With PBEsol, we obtain for In substituting for B (next to 1 F and 3 O) in BiB2O4F in P32 (1 in 6) a ΔE_sub of 3.76 eV.
Calculations on a carbon substitutional on nitrogen (C(N)) in Zr3GeN in Cmcm (on 1 of 6 sublattice sites) with r2SCAN yield a ΔE_sub of 1.83 eV.
Calculations on Ti2Pd2In intermetallic in P4/mbm with HISS yield a DOS within ~0.2 eV of E_F of 0.367 states/eV per atom.
Calculations on In substituting for Si (site 1 of 2) in δ′-SrSiO3 in P21/c (1 in 8) with HSE06 yield a calculated largest gap near E_F of 3.519 eV, a calculated electronic gap between occupied and empty levels of 1.956 eV, a total spin moment m_s of the cell of 1 μ_B and a max. atomic spin moment m_s of 0.850 μ_B.
With PET-OMat-S (machine-learned potential), we obtain for a neutral zinc monovacancy (V(Zn)) (4-fold site) in Sr2Zn3InAl4 intermetallic in P-4m2 (30-atom supercell, referenced to the pure elements) a formation energy E_f of 1.05 eV.
Calculations on a neutral O vacancy (site 1 of 4) in TeSO4 in Cc (24-atom cell, from the pure elements) with HSE06 yield a formation energy E_f of 2.80 eV.
With PBEsol+U, we obtain for UV2O6 in P-31m (remark: doubtful) a DOS within ~0.4 eV of E_F of 0.531 states/eV per atom and a spin polarization around the Fermi energy of 95.06 %.
With PBEsol, we obtain for a molybdenum substitutional on niobium (Mo(Nb)) (site 1 of 3) in Nb3WSi2C6 in P3m1 (on 1 of 9 sublattice sites) (remark: doubtful: the average over energy may be far from the value at the Fermi level itself, and can even change the other way) a DOS within ~0.4 eV of E_F of 0.470 states/eV per atom.
Calculations on the (001) surface of SrCa2Te3 in Immm (20.4 Å film) with HSE12+SOC yield an electron affinity χ of 2.72 eV.
With LDA, we obtain for Os2B3 (osmium boride) in P63/mmc (remark: doubtful: it includes the strain energy of another functional's geometry) a formation energy per atom of -0.25 eV/atom.
With AM05, we obtain for a zinc substitutional on indium (Zn(In)) (site 1 of 3) in In3Ga3B2As8 in Pm (on 1 of 6 sublattice sites) (remark: doubtful: it includes the strain energy of another functional's geometry) a ΔE_sub of -0.02 eV.
Calculations on a cadmium substitutional on calcium (Cd(Ca)) in ordered Ba0.5Sr0.25Ca0.25 in F-43m (on 1 of 8 sublattice sites) with vdW-DF3-opt2 (remark: doubtful: it includes the strain energy of another functional's geometry) yield a ΔE_sub of -0.28 eV.